- orthorhombic ZnCaBaTe3 in Cmcm, neutral Ba-on-Ca antisite defect, 36-atom simulation cell: HSE06 hybrid DFT mean outward NN displacement Δr around the defect 0.163 Å, largest displacement of a host atom 0.193 Å
- orthorhombic GaInSSe in Pmn21, neutral S vacancy, 32-atom simulation cell: DFT (PBEsol) mean outward NN displacement Δr around the defect -0.345 Å, largest displacement of a host atom 0.494 Å